Calculated properties

| Crystal | Symmetry | System | Method | Remark | Result |
|---|---|---|---|---|---|
| La2Rh3PdSn2 | P3m1 | Al substituting for Sn (next to 3 Pd and 3 Rh), 1 in 8 | DFT (PBEsol) | - | average DOS within approximately ±0.4 eV of the Fermi level 0.596 states/eV per atom |
| YNi2Cu4 intermetallic | - | thin film exposing the (101) face, around 8 Å in thickness, indices relative to the ordered structure's axes | HSE03 | - | average DOS within approximately ±0.2 eV of the Fermi level 0.446 states/eV per atom |
| MgLa2Co2 | Immm | - | rMS-RPBEl | doubtful: it includes the strain energy of another functional's geometry | E_form 0.02 eV atom⁻¹ |
| NbSeI | F-43m | - | DFT (r2SCAN) | - | average DOS within approximately ±0.4 eV of the Fermi level 0.676 states/eV per atom |